We ran r2SCAN on the (001) face of In2 Ir1 Sr1 (Cmcm) and found that its surface formation energy is 0.93 J m-2.
When Mg2 N2 Zn1 (I4/mmm) is calculated with r2SCAN, the enthalpy of formation is -0.61 eV per atom.
When the (101) face of Br1 Cu2 Se1 (I4̄2d) is calculated with r2SCAN+rVV10, the surface formation energy is 0.42 J m-2.
When Ca1 Mg1 S2 (R3̄m) is calculated with r2SCAN+rVV10, the shear elastic modulus is 47 GPa and the Young's modulus E is 115 GPa.
When the (001) face of Si3 Ti2 (Pmmn) is calculated with r2SCAN, the surface formation energy is 1.87 J m-2.
When the (101) surface of Mg4Ag2Ga5 (P2/m) is calculated with r2SCAN, the work function is 4.25 eV.
When Ga1 Na1 Te2 (I4/mcm) (start: r²SCAN) is calculated with G0W0 from r2SCAN, the min. E_g^dir (G0W0, r2SCAN start) is 1.45 eV and the difference between the direct and fundamental band gaps (G0W0 from r2SCAN) is 0.20 eV.
We ran RPBE on In2 Pd2 Y1 (P2₁/m) and found that its ΔE_H (RPBE) is -0.50 eV and its ΔE_H* − ΔE_S* (RPBE) is 2.11 eV.